Calculated properties

intermetallic WRuAl in Cmcm by r2SCAN => interband ε2 (0.5 eV) 54, interband ε2 (0.75 eV) 24, interband ε2 (1 eV) 24, interband ε2 (1.25 eV) 16, interband ε2 (1.5 eV) 15, interband ε2 (2 eV) 18
barium palladium zinc germanide (Ba2Pd4ZnGe3) in P-4m2 by r2SCAN => colour CIELAB (L*) 81, colour CIELAB (a*) -3, colour CIELAB (b*) 19, colour CIELAB (C*) 19
K3Rh(C2O4)2Cl2·4H2O in C2/m by r2SCAN => field gradient Vzz (Rh) -5.39 ×10²¹ V/m², field gradient's asymmetry (Rh) 0.03, field gradient Vzz (C) 3.48 ×10²¹ V/m², field gradient's asymmetry (C) 0.55, field gradient Vzz (Cl) 16.5 ×10²¹ V/m², field gradient's asymmetry (Cl) 0.11
intermetallic Rh2TaGa in I4/mmm by r2SCAN => permittivity at 633 nm (ε1) 16, permittivity at 633 nm (ε2) 21
gallium niobium fluoride (GaNb2F11) in Ibam by r2SCAN => energy above hull 69 meV/atom, cohesive energy 4.89 eV/atom, density 3.30 g/cm³
intermetallic YPdSn2 in P4/nmm by r2SCAN => volume 23 Å³ per atom
sodium chromium zirconium sulfide (Na2CrZr2S6) in C2/m by r2SCAN => site moments (Cr) 2.62 μB, site moments (Zr) -0.18 μB
CaY4Se5 in R-3m by r2SCAN => plasma frequency 3.73 eV, rms Fermi velocity 5.82 ×10⁵ m/s, resistivity times mean free path 23.0 ×10⁻¹⁶ Ω m², lowest plasma frequency 1.79 eV, highest plasma frequency 4.39 eV, resistivity times mean free path along best axis 17.0 ×10⁻¹⁶ Ω m²
Sc2FeGeC in P4/mmm by r2SCAN => states at the Fermi level 0.30 per eV per atom
LiYP4O12 in C2/c by r2SCAN shifted to the HSE06 gap => refractive index at 589 nm (along b) 1.60, refractive index at 589 nm (perpendicular to the bc plane) 1.61, refractive index at 589 nm (along c) 1.63
intermetallic Mg3Pd3Ga2 in Cmcm by r2SCAN => interband ε2 (3 eV) 9.3, interband ε2 (5 eV) 4.3
intermetallic Ta4NbIn in C2/m by r2SCAN => mean Bader charge (Ta) 0.12 e, mean Bader charge (Nb) 0.20 e, mean Bader charge (In) -0.69 e
thallium magnesium uranium bromide (TlMgUBr6) in P-31c by r2SCAN+U => mean electron mass 1.40 electron masses
Ca2TeO5 in C2/c by r2SCAN => field gradient Vzz (Ca) 2.77 ×10²¹ V/m², field gradient's asymmetry (Ca) 0.51, quadrupole coupling size (Ca) 2.73 MHz, highest NQR line (Ca) 0.570 MHz, field gradient Vzz (Te) 23.3 ×10²¹ V/m², field gradient's asymmetry (Te) 0.51
In(IO3)2(OH)·H2O in P-1 by r2SCAN+rVV10 => elastic constant (C11) 73.5 GPa, elastic constant (C12) 17.7 GPa, elastic constant (C13) 17.5 GPa, elastic constant (C22) 60.1 GPa, elastic constant (C23) 23.1 GPa, elastic constant (C33) 96.0 GPa
Ce2Cl5F2 in Cmmm by r2SCAN+U => energy above hull 46 meV/atom, density 3.05 g/cm³
lead europium iodide (PbEu3I8) in P3m1 by r2SCAN+rVV10 => mean Bader basin volume (Pb) 27.1 Å³, mean Bader basin volume (Eu) 22.1 Å³, mean Bader basin volume (I) 52.5 Å³
ordered LaIr2Sn0.5Si1.5 in P-4m2 by r2SCAN => reflectance (450 nm) 43 %, reflectance (550 nm) 48 %, reflectance (633 nm) 49 %, reflectance (650 nm) 51 %
SrTe2O6 in P312 by r2SCAN => density 5.25 g/cm³
LaCu2Zn in R-3m by r2SCAN => resistivity times mean free path along worst axis 23.3 ×10⁻¹⁶ Ω m²
Na3OCl in Pm-3m by r2SCAN => mean Bader charge (Na) 0.85 e, mean Bader charge (O) -1.61 e, mean Bader charge (Cl) -0.94 e
barium lanthanum palladium oxide (Ba2LaPdO6) in Fm-3m by r2SCAN => site moments (Pd) 0.34 μB, site moments (O) 0.09 μB
sodium nickel chloride (Na2Ni3Cl8) in R-3m by r2SCAN+U shifted to the HSE06 gap => refractive index at 589 nm (across c) 1.82, refractive index at 589 nm (along c) 1.78
C3H9NO3S in P212121 by r2SCAN+rVV10 => hole mass (along c) 2.7 m_e